Computed values

compound  space group  case  method  result
CoScO3  R3c  -  G0W0 from r2SCAN, with spin-orbit coupling where it matters, at 300 K  G0W0 hole density-of-states effective mass 14.41 m_0
Zn3As2  Ia-3  temperature: 300  Boltzmann equation in PET-MAD, on a structure that the potential relaxed and DFT didn't  MLIP-predicted mean relative line width of the phonon modes at 300 K from the Peierls-Boltzmann equation 29.94 %
In<sub>3</sub>Mg<sub>3</sub>Pb<sub>3</sub>Na<sub>2</sub>KSe<sub>12</sub>  Imma, #74  -  r2SCAN  V/N 24.8 Å³ per atom
Hf<sub>4</sub>NaS<sub>7</sub>  R3m, #160  -  r2SCAN+rVV10, from the Fermi surface  average unscreened plasma frequency 3.37 eV
MoWO<sub>6</sub>  Pc, #7  -  r2SCAN+U  net magnetization 0.00 μB/atom
Al3Te5  Pmma  -  r2SCAN  V/N 33.2 Å³ per atom
GaInSe<sub>3</sub>  R3m, #160  -  r2SCAN+rVV10  ρ 5.55 g/cm3; formation energy ΔE<sub>cp</sub> relative to the most competing phases 20 meV atom⁻¹; cohesive energy E<sub>c</sub> 3.43 eV/atom
GaInTe<sub>3</sub>Se<sub>2</sub>  Cm, #8  -  r2SCAN  formation enthalpy -0.41 eV/atom